{"compound": "Hf3Ir3Co3AlIn2", "space_group": "#44", "method": "r²SCAN", "mass density [g/cm³]": 13.54, "mean NN distance [Å]": 2.684, "cell parameter a [Å]": 4.464, "unit-cell parameter b [Å]": 13.40, "unit cell dimension c [Å]": 6.336, "average nearest-neighbor distance around Al (CN = 8) [Å]": 2.666}
{"compound": "Ti4Pt4AlInSb2", "space_group": "#82", "method": "HSE06", "mass density [g/cm³]": 9.860, "mean NN distance [Å]": 2.606, "cell parameter a [Å]": 6.102, "unit cell dimension c [Å]": 12.28, "average nearest-neighbor distance around In (CN = 10) [Å]": 2.904, "average nearest-neighbor distance around Al (CN = 10) [Å]": 2.846}
{"compound": "SnPb3Se4", "space_group": "#8", "method": "rev-vdW-DF2", "mass density [g/cm³]": 7.580, "mean NN distance [Å]": 3.021, "cell parameter a [Å]": 8.692, "unit-cell parameter b [Å]": 8.697, "unit cell dimension c [Å]": 12.99, "lattice parameter β (conventional cell) [deg]": 109.5}
{"compound": "Ta3V3SiGe2", "space_group": "#189", "method": "r²SCAN", "mass density [g/cm³]": 10.62, "mean NN distance [Å]": 2.540, "cell parameter a [Å]": 6.755, "unit cell dimension c [Å]": 3.438, "average nearest-neighbor distance around Ge (CN = 6) [Å]": 2.628, "average nearest-neighbor distance around Si (CN = 6) [Å]": 2.416}
{"compound": "CdPbHg6Se8", "space_group": "#6", "method": "r²SCAN", "mass density [g/cm³]": 7.279, "mean NN distance [Å]": 2.691, "cell parameter a [Å]": 7.249, "unit-cell parameter b [Å]": 8.839, "unit cell dimension c [Å]": 7.672, "lattice parameter β (conventional cell) [deg]": 90.44}
{"compound": "AlBiV2O8", "space_group": "#2", "method": "r²SCAN", "mass density [g/cm³]": 5.660, "mean NN distance [Å]": 1.798, "cell parameter a [Å]": 4.762, "unit-cell parameter b [Å]": 5.943, "unit cell dimension c [Å]": 9.930, "average nearest-neighbor distance around Al (CN = 5) [Å]": 1.866}
{"compound": "La12AsPS10", "space_group": "C2/m", "method": "r²SCAN", "mass density [g/cm³]": 5.568, "mean NN distance [Å]": 2.950, "cell parameter a [Å]": 13.89, "unit-cell parameter b [Å]": 12.58, "unit cell dimension c [Å]": 7.258, "lattice parameter β (conventional cell) [deg]": 100.0}
{"compound": "Fr2NaLi3P2", "space_group": "#6", "method": "PBEsol", "mass density [g/cm³]": 4.296, "mean NN distance [Å]": 2.793, "cell parameter a [Å]": 6.784, "unit-cell parameter b [Å]": 4.491, "unit cell dimension c [Å]": 7.001, "lattice parameter β (conventional cell) [deg]": 90.55}
{"compound": "Cd4SiGe3P4As4", "space_group": "P1", "method": "HSE06", "mass density [g/cm³]": 4.941, "mean NN distance [Å]": 2.394, "cell parameter a [Å]": 6.868, "unit-cell parameter b [Å]": 6.873, "unit cell dimension c [Å]": 8.283, "average nearest-neighbor distance around Si (CN = 4) [Å]": 2.316}
{"compound": "Nb3VMo2Si4", "space_group": "#38", "method": "r²SCAN", "mass density [g/cm³]": 7.071, "mean NN distance [Å]": 2.487, "cell parameter a [Å]": 3.470, "unit-cell parameter b [Å]": 9.338, "unit cell dimension c [Å]": 9.188, "average nearest-neighbor distance around Nb (CN = 6) [Å]": 2.624}
{"compound": "MgZn3Cd2S4Se2", "space_group": "#1", "method": "r²SCAN", "mass density [g/cm³]": 4.425, "mean NN distance [Å]": 2.401, "cell parameter a [Å]": 6.518, "unit-cell parameter b [Å]": 6.942, "unit cell dimension c [Å]": 6.983, "average nearest-neighbor distance around Mg (CN = 4) [Å]": 2.464}
{"compound": "Zn4TeSe3", "space_group": "R-3m", "method": "HSE06+D3", "mass density [g/cm³]": 5.276, "mean NN distance [Å]": 2.476, "cell parameter a [Å]": 8.218, "unit cell dimension c [Å]": 20.21, "average nearest-neighbor distance around Te (CN = 4) [Å]": 2.675, "average nearest-neighbor distance around Se (CN = 4) [Å]": 2.496}
{"compound": "Y2Zn2Al", "space_group": "P4/mbm", "method": "r²SCAN", "mass density [g/cm³]": 5.149, "mean NN distance [Å]": 2.742, "cell parameter a [Å]": 7.019, "unit cell dimension c [Å]": 4.393, "average nearest-neighbor distance around Al (CN = 4) [Å]": 2.767}
{"compound": "Rb4Al2InGa3", "space_group": "#8", "method": "HSE06", "mass density [g/cm³]": 3.727, "mean NN distance [Å]": 3.011, "cell parameter a [Å]": 9.073, "unit-cell parameter b [Å]": 15.57, "unit cell dimension c [Å]": 6.339, "lattice parameter β (conventional cell) [deg]": 134.3}
{"compound": "Ag8Ga3", "space_group": "#12", "method": "r²SCAN", "mass density [g/cm³]": 9.565, "mean NN distance [Å]": 2.824, "cell parameter a [Å]": 9.210, "unit-cell parameter b [Å]": 3.972, "unit cell dimension c [Å]": 10.61, "lattice parameter β (conventional cell) [deg]": 106.4}
{"compound": "Sc3Hf3MnSe2", "space_group": "P-62m", "method": "PBEsol", "mass density [g/cm³]": 8.738, "mean NN distance [Å]": 2.708, "cell parameter a [Å]": 7.438, "unit cell dimension c [Å]": 3.503, "average nearest-neighbor distance around Se (CN = 9) [Å]": 2.862}
{"compound": "Sr4SnSiO8", "space_group": "#22", "method": "r²SCAN", "mass density [g/cm³]": 4.490, "mean NN distance [Å]": 1.993, "cell parameter a [Å]": 6.673, "unit-cell parameter b [Å]": 10.61, "unit cell dimension c [Å]": 13.06, "average nearest-neighbor distance around Si (CN = 4) [Å]": 1.660}
{"compound": "ordered EuSe1.5S0.5", "space_group": "#44", "method": "PBEsol", "mass density [g/cm³]": 6.320, "mean NN distance [Å]": 2.664, "cell parameter a [Å]": 4.084, "unit-cell parameter b [Å]": 12.92, "unit cell dimension c [Å]": 5.705, "⟨dNN⟩ for Se [Å]": 2.664}
{"compound": "Ba2PdTe", "space_group": "#74", "method": "HSE06", "mass density [g/cm³]": 5.288, "mean NN distance [Å]": 3.382, "cell parameter a [Å]": 9.657, "unit-cell parameter b [Å]": 13.67, "unit cell dimension c [Å]": 9.682, "average nearest-neighbor distance around Te (CN = 6) [Å]": 3.453}
{"compound": "VWIrRh5", "space_group": "Amm2", "method": "r²SCAN", "mass density [g/cm³]": 14.15, "mean NN distance [Å]": 2.665, "cell parameter a [Å]": 4.320, "unit-cell parameter b [Å]": 5.427, "unit cell dimension c [Å]": 9.424, "average nearest-neighbor distance around W (CN = 12) [Å]": 2.694}
{"compound": "RbCdInI5Br", "space_group": "#1", "method": "r²SCAN", "mass density [g/cm³]": 4.298, "mean NN distance [Å]": 2.927, "cell parameter a [Å]": 7.478, "unit-cell parameter b [Å]": 7.484, "unit cell dimension c [Å]": 8.069, "average nearest-neighbor distance around Br (CN = 2) [Å]": 2.782}
{"compound": "Ti2BiSb", "space_group": "#4", "method": "r²SCAN", "mass density [g/cm³]": 8.598, "mean NN distance [Å]": 2.821, "cell parameter a [Å]": 5.481, "unit-cell parameter b [Å]": 5.480, "unit cell dimension c [Å]": 5.486, "lattice parameter β (conventional cell) [deg]": 91.40}
{"compound": "HgSb2SeSCl2", "space_group": "#8", "method": "PBEsol", "mass density [g/cm³]": 5.530, "mean NN distance [Å]": 2.740, "cell parameter a [Å]": 13.98, "unit-cell parameter b [Å]": 3.880, "unit cell dimension c [Å]": 7.306, "lattice parameter β (conventional cell) [deg]": 108.5}
{"compound": "Ni5Au4", "space_group": "#139", "method": "PBEsol", "mass density [g/cm³]": 14.93, "mean NN distance [Å]": 2.515, "cell parameter a [Å]": 7.954, "unit cell dimension c [Å]": 3.803, "average nearest-neighbor distance around Au (CN = 12) [Å]": 2.711}